Computed values

When ordered Cs0.5Rb0.5CaH3 (space group Fm-3m) (temperature: 600, bands: hse06, doping: 21) is calculated with Boltzmann transport at a constant relaxation time (r²SCAN's bands fitted to HSE06's, with spin-orbit coupling), the Seebeck coefficient at 600 K and an electron concentration of 10²¹ cm⁻³ in the constant relaxation time approximation is -63 μV K⁻¹, the electron conductivity effective mass at n = 10²¹ cm⁻³ and 600 K is 0.59 m_0, the Fermi surface complexity factor at an electron concentration of 10²¹ cm⁻³ and 600 K is 2.5, the doping-optimized n-type power factor at 600 K for a 10 fs scattering time is 23.3 μW/(cm K²), the (S²σ)_max for electron doping along the highest-PF axis (CRTA, τ = 10 fs, T = 600 K) is 23.3 μW/(cm K²) and the ratio of the maximum n-type power factor along the best axis to the worst-axis power factor at the same carrier concentration and 600 K is 1.0.